First-principles data

crystal & system & method & remark & result \\
\hline
SiH₂(CH₃)₂* → SiH₂CH₃* + CH₃* on Cu(111) & - & RPBE//rev-vdW-DF2 & not checked against measurements & ΔEr (each adsorbed species calculated separately) 0.65 eV \\
reaction Ti(C6H6)* → Ti* + C6H6* on Al-terminated γ-TiAl(110) & - & r²SCAN+rVV10//rev-vdW-DF2 & this method puts whole depositions too far uphill; the energy of spin polarization is rev-vdW-DF2's; the slab's lower magnetic state isn't used & ΔEr (each adsorbed species calculated separately) 2.14 eV \\
amorphous SiO2 with 4.1 OH per nm² & reaction O-[C3H9Si]* + Hf(NEtMe)4 → O-Hf(NEtMe)3* + [C3H9Si]NEtMe (Hf(NEtMe)4 = tetrakis(ethylmethylamido)hafnium) at a full inhibitor layer of (dimethylamino)trimethylsilane (bound by SiMe3(NMe2) + H* → SiC3H9* + C2H7N; 2.8 per nm²), 1.45 nm² cell & rev-vdW-DF2//r²SCAN+rVV10 & not checked against measurements; one patch of a glass that a learned potential made; the slab has a lower form & energy of the adsorbed products relative to the separated reactants -0.05 eV; overall reaction energy, separated reactants to separated products -0.18 eV \\
reaction NH* → H* + N* on Ni/Si-terminated NiSi(010) (axes b < a < c) & - & rev-vdW-DF2 & not checked against measurements & ΔEr (each adsorbed species calculated separately) 0.16 eV \\
surface step MoO₂F₂* + Al* → MoO₂F* + AlF* on the (110) face of molybdenum & - & RPBE//rev-vdW-DF2 & this method puts whole depositions too far uphill & ΔEr (each adsorbed species calculated separately) -1.11 eV \\
the reaction CH3CH(CH3)NCCHNC(CH3)CH3* → CH3CH(CH3)NCCHN* + CH3CCH3* on Co/Si-terminated CoSi(100) & - & RPBE//rev-vdW-DF2 & not checked against measurements & ΔEr (each adsorbed species calculated separately) 0.09 eV \\
the reaction SiI2N(C(CH3)(NCH3))(CH3)* → Me-amd* + SiI2* on Si-terminated CoSi2(111) & Me-amd: N,N'-dimethylacetamidinate & optB88-vdW//rev-vdW-DF2 & not checked against measurements & ΔEr (each adsorbed species calculated separately) 0.29 eV \\
reaction HCl* → Cl* + H* on Al-terminated θ-CuAl2(001) precovered with 9.6 Cl per nm² & lateral cell area: 1.46 nm² & optB88-vdW//rev-vdW-DF2 & not checked against measurements; the surface itself rearranges; an adsorbed state may be short-lived; the layer has a lower arrangement that the search missed; may include a further rebuilding of the surface & ΔEr (each adsorbed species calculated separately) -1.15 eV \\